compound, space group, system, theory, remark, result
ZrPI, P3m1, "atomically thin sheet, 3-layer slab", PET-OMat-S+D3(BJ) (machine-learned potential), -, energy of cleavage 0.50 J m-2
HfPdBi, I4mm, "(110) surface, 7.2 Å film", PBEsol, -, D(E) averaged from about 0.2 eV below to about 0.2 eV above E_F 0.972 states/eV per atom
CsKH₂F₄, I422, -, PBEsol, -, cell volume per atom 16.1 Å^3/atom
Ba₂As₂Se₅, P2₁, "neutral native Ba interstitial (Baᵢ), 36-site supercell, all Δμ = 0 relative to the elemental phases", SCAN, doubtful: it includes the strain energy of another functional's geometry, energy of formation -1.63 eV